Zn2Mg4As2Te3 [R-3m, rhombohedral] by r2SCAN+rVV10 -> crystal density 5.08 g/cm³, energy above the convex hull of competing phases 20 meV/atom, cohesive energy per atom 2.94 eV atom⁻¹
SnLa6Te7 (1 0 0) [P21, monoclinic] by DFT-r2SCAN (remark: on (100), next to La and Sn) -> r2SCAN activation energy for dissociation of adsorbed H2 0.11 eV, r2SCAN TS energy for H2 dissociation relative to the gas-phase molecule and clean surface -0.06 eV, r2SCAN dissociative adsorption energy of H2 (adjacent fragments) -0.31 eV
ZnGa3ON3 [P1] by DFT-r2SCAN -> donor level depth E_C − E_D (hydrogenic model) 27.5 meV, hydrogenic donor radius 26.0 Å, static dielectric constant for point-charge screening 10.1
AgCu2Na2KAs2 [C2/m, monoclinic] by DFT-r2SCAN -> magnetic moment 0.00 μ_B/atom
In7Cu8AcO16 [Cmcm, orthorhombic] by DFT-HSE06 -> formation enthalpy -1.33 eV atom⁻¹
InRbO2 [I-42d, tetragonal] by r2SCAN+rVV10 -> magnetic moment 0.00 μ_B/atom
AgCa [Cmcm, orthorhombic] by DFT-r2SCAN -> bulk modulus B_0 38 GPa
L12 Ru3Nb (1 1 1) [Pm-3m, cubic] by DFT-r2SCAN -> work function Φ 4.65 eV
Zn8MgAs2Se4S2 [Imm2, orthorhombic] by r2SCAN+rVV10 -> formation enthalpy -0.69 eV atom⁻¹
ScBeZnMgNaSe5 [R3m, rhombohedral] by DFT-HSE06 -> calculated band gap 2.40 eV
Hf7Ti2Bi6 [P-3c1] by DFT-r2SCAN -> largest atomic magnetic moment 0.76 μ_B, spontaneous magnetization 0.00 T, magnitude of the spin polarization at the Fermi level 0.00 %, lowest energy among non-FM spin configurations, referenced to FM -20 meV per magnetic atom
BeZnS2 [Pmc21, orthorhombic] by DFT-HSE06 -> calculated band gap 4.36 eV
BiTh2TaO8 [I-42m], (102) surface by DFT-r2SCAN -> surface energy σ 1.11 J/m^2
Cs6RbSiAs7S15 [P-1] by r2SCAN+rVV10 -> bulk modulus B_0 13 GPa
Mo3TiMg4O12 [Cm, monoclinic] by DFT-r2SCAN -> bulk modulus B_0 168 GPa
Nb5Ge4 [Pnma] by DFT-r2SCAN -> bulk modulus B_0 178 GPa
Ti6Al4Na2RbN13 [P-3m1, trigonal] by DFT-r2SCAN -> formation enthalpy -1.45 eV atom⁻¹
marcasite-type ruthenium ditelluride by r2SCAN+rVV10 -> bulk modulus B_0 120 GPa
Mo7TiN12 (1 3 4) [Cm, monoclinic] by DFT-PBEsol -> surface energy σ 1.99 J/m^2
Bi4Gd4CaO13 [C2/m, monoclinic] by DFT-r2SCAN -> bulk modulus B_0 46 GPa
Al6GaZn8Ni13CoTi [Amm2, orthorhombic] by DFT-r2SCAN -> bulk modulus B_0 160 GPa
ThY6CaON7 [P4/mmm, tetragonal] by r2SCAN+rVV10 -> surface energy γ of the lowest-energy face in its most stable termination 0.96 J/m^2
AcZrO2N [Pnma] by DFT-r2SCAN -> formation enthalpy -3.03 eV atom⁻¹
AlNiSi [F-43m, cubic] by DFT-r2SCAN -> formation enthalpy -0.53 eV atom⁻¹